At the r2SCAN meta-GGA level, orthorhombic PtCu4Zn3 [Pmma, no. 51] shows a worst-axis ρ0λ of 12.0 ×10⁻¹⁶ Ω m². At the r2SCAN meta-GGA level, cubic Zr6Pt7Ga16 [Fm-3m, no. 225] shows a number of 4d electrons per zirconium atom in filled states of 3.1, a Zr 4d-band center vs. EF (occupied states) of -2.42 eV, a number of 5d electrons per platinum atom in filled states of 8.9, a Pt 5d-band center vs. EF (occupied states) of -4.61 eV, a number of 4s electrons per gallium atom in filled states of 1.1 and a Ga 4s-band center vs. EF (occupied states) of -7.56 eV. At the r2SCAN meta-GGA level, orthorhombic CuScSnSe2S [Cmcm, no. 63] shows a density of states effective mass for electrons of 2.1 m_e, an effective DOS Nc (T = 300 K) of 7.7e+19 cm^-3, an energy offset of the second conduction band from the first of 0.10 eV, a hole effective mass of 0.66 m_e, a valence-band density-of-states effective mass of 0.62 m_e and a Nv at 300 K of 1.2e+19 cm^-3. According to r2SCAN meta-GGA, rhombohedral LaYMg6 [R-3m, no. 166] has an ε1 at 633 nm of 0.19 and an imaginary part of the dielectric function at 633 nm of 23.